HSE06 on r²SCAN geometries predicts that an O atom (of a hydroxyl; neighbours In at 2.13 Å (which has 5 O), In at 2.19 Å (6 O); H at 0.987 Å; 0.99 Å from the defect) at interstitial H (charge +1; as a hydroxyl; nearest metals In at 2.6 Å, In at 2.6 Å, In at 2.9 Å, Ga at 3.1 Å and In at 3.1 Å) in low-density amorphous InGaZnO4 (5.24 g/cm³) (remark: such values missed their lab check; a learned potential made the glass) has a C_Q(¹⁷O) of 6.84 MHz and a quadrupolar asymmetry parameter ηQ of 0.53. LAK on r²SCAN geometries predicts that an O atom (bonded to 3 In and 1 Zn; 3.89 Å from the defect) at an O vacancy holding two H (charge +2; as one H on metal and a hydroxyl; the missing O was bonded to 3 In and 1 Zn; nearest metals In at 1.9 Å, In at 2.3 Å, Zn at 2.6 Å, In at 2.8 Å and In at 3.4 Å) in amorphous oxide with a metal composition of In:Ga:Zn = 10:1:1 (remark: such values missed their lab check; a learned potential made the glass) has a C_Q(¹⁷O) of -1.05 MHz.